First-principles data

We ran HSE06 ΔSCF on r2SCAN+rVV10 geometries on a C atom (in a molecule with no bond to the surface; bonded to H, 2 C and Ru; C-C 1.44 to 1.52 Å, C-Ru 2.16 Å; one of 4 alike) of intact adsorbed (benzene)(1,3-cyclohexadiene)ruthenium on hydroxylated α-cristobalite SiO2(101) (single silanols, 4.9 OH/nm²) (coverage 0.61 × 10¹⁴ cm⁻²) (remark: not checked against measurements) and found that its core-level C 1s binding-energy shift (relative to C bonded to H, 2 C and Ru in gaseous Ru(C6H6)(chd), a mean over 4 such atoms) is -0.07 eV.